{"formula": "Cd2SnGeAs4", "sg": "I-4", "xc": "r2SCAN+rVV10", "ΔHf [eV/atom]": -0.15}
{"formula": "GdMoO4Cl", "sg": "C2/m, No. 12", "xc": "Boltzmann equation in the hybrid HSE06", "remark": "without scattering by spins", "max/min LTC anisotropy at 300 K (DFT-HSE06 + BTE)": 1.27, "lattice thermal conductivity along the least conductive direction at 300 K (BTE, HSE06) [W/m-K]": 1.74, "average lattice thermal conductivity at 300 K from the Boltzmann transport equation (HSE06) [W/m-K]": 1.90}
{"formula": "lead zirconium oxide (PbZrO4)", "sg": "P-421m, No. 113", "case": "(103) facet", "xc": "r2SCAN+rVV10", "remark": "perhaps lowered by a distortion", "γ_surf [J m-2]": 1.41}
{"formula": "Ta5Nb3 intermetallic", "sg": "P4/mmm, No. 123", "xc": "r2SCAN", "rigidity modulus [GPa]": 52, "elastic modulus (E) [GPa]": 144}
{"formula": "nickel tin bromide (NiSnBr6)", "sg": "P-31c, No. 163", "xc": "r2SCAN+rVV10", "largest atom-resolved magnetic moment [μ_B]": 1.54, "magnetisation μ0M [T]": 0.00, "energy of the lowest non-ferromagnetic order relative to the ferromagnetic state [meV per magnetic atom]": -3}
{"formula": "barium yttrium selenide (BaY2Se4)", "sg": "Pnma, No. 62", "xc": "r2SCAN", "rigidity modulus [GPa]": 29, "elastic modulus (E) [GPa]": 74}
{"formula": "Sr5Hg2 intermetallic", "sg": "C2/c, No. 15", "case": "(201) facet", "xc": "r2SCAN", "γ_surf [J m-2]": 0.47}
{"formula": "BaMn2O(AsO4)2", "sg": "C2", "xc": "Boltzmann equation in r2SCAN+U", "remark": "without scattering by spins", "κL,max/κL,min at 300 K from the r²SCAN+U phonon BTE": 1.94, "κ_lat along the lowest-conductivity axis (T = 300 K, BTE, r²SCAN+U) [W/m-K]": 1.97, "average κ_lat (r2SCAN+U, 300 K) [W/m-K]": 2.80}
{"formula": "Sm2RhCu intermetallic", "sg": "P21/m, No. 11", "xc": "r2SCAN", "rigidity modulus [GPa]": 24, "elastic modulus (E) [GPa]": 65}
{"formula": "lithium copper oxide (LiCuO)", "sg": "I4/mmm, No. 139", "xc": "strained cells' stresses (r2SCAN)", "longitudinal elastic constant cl (input to AMSET) [GPa]": 128}
{"formula": "Ho2SbO2", "sg": "I4/mmm, No. 139", "xc": "r2SCAN", "atomic volume [Å³ per atom]": 19.2}
{"formula": "Fe3Co7 intermetallic", "sg": "C2/m, No. 12", "case": "(101) facet", "xc": "r2SCAN", "γ_surf [J m-2]": 2.53}